DFT results

hybrid DFT (HSE06) run on Ca5Sb4O15 [No. 165] finished: total magnetic moment per atom = 0.0 Bohr magnetons per atom
DFT (r2SCAN) run on Gd8MnGa7O24 [P21/c] (remark: the magnetic order is undecided) finished: total magnetic moment per atom = 0.0 Bohr magnetons per atom
DFT (r2SCAN) run on Ag2Ru2O7 [Imma] (remark: the magnetic order is undecided) finished: total magnetic moment per atom = 0.1 Bohr magnetons per atom
r2SCAN+rVV10 run on MoV2TiO10 [No. 85] finished: total magnetic moment per atom = 0.0 Bohr magnetons per atom
DFT (r2SCAN) run on Al3InLa6Se14 [No. 143] finished: total magnetic moment per atom = 0.0 Bohr magnetons per atom
DFT (r2SCAN) run on Re12CsSi10Sb2 [No. 123] finished: total magnetic moment per atom = 0.0 Bohr magnetons per atom
DFT (r2SCAN) run on Pt3Au [P4/mmm] (remark: the magnetic order is undecided) finished: total magnetic moment per atom = 0.2 Bohr magnetons per atom
r2SCAN+U run on K2FeO4 (potassium ferrate) [No. 62] (remark: the magnetic order is undecided) finished: total magnetic moment per atom = 0.0 Bohr magnetons per atom
DFT (r2SCAN) run on Al3Y8N6 [No. 164] finished: total magnetic moment per atom = 0.0 Bohr magnetons per atom
DFT (r2SCAN) run on WBe2BaN4 [No. 159] finished: total magnetic moment per atom = 0.0 Bohr magnetons per atom
r2SCAN+rVV10 run on LaC6 [No. 194] finished: total magnetic moment per atom = 0.0 Bohr magnetons per atom
hybrid DFT (HSE06) run on MgNa2GeO4 [No. 82] finished: total magnetic moment per atom = 0.0 Bohr magnetons per atom
DFT (r2SCAN) run on LiHf4Ta14Re16Bi4 [Amm2] finished: total magnetic moment per atom = 0.0 Bohr magnetons per atom
DFT (r2SCAN) run on Ti3C2As [P-3m1] finished: total magnetic moment per atom = 0.0 Bohr magnetons per atom
r2SCAN+rVV10 run on Sn5GeO12 [No. 47] finished: total magnetic moment per atom = 0.0 Bohr magnetons per atom
DFT (r2SCAN) run on Ga6Zn3Ge2SiAs3P9 [No. 8] finished: total magnetic moment per atom = 0.0 Bohr magnetons per atom